| crystal | theory | remark | E$_a$ from the adsorbed reactant [eV] |
|---|---|---|---|
| AlFI$_3$* → AlFI$_2$* + I* on Al/Rh-terminated RhAl(110) | r2SCAN+rVV10//rev-vdW-DF2 | the same calculation in rev-vdW-DF2 missed its lab check; an adsorbate has partly split; the barrier may be too low, as DFT didn't follow the whole path | 0.26 |